DFT results

At the r2SCAN+rVV10 level, the reaction O-HfCl3* + H2Se → O-HfCl2(SeH)* + HCl (co-reactant's ligand exchange; following O-H* + HfCl4 → O-HfCl3* + HCl; the grafted Hf is bonded to one O and one OH of the surface) on α-cristobalite SiO2(101) surface with a single-silanol density of 4.9 nm⁻² (1.63 nm² cell) shows a product-state bond length of the newly formed Hf–Se bond of 2.61 Å.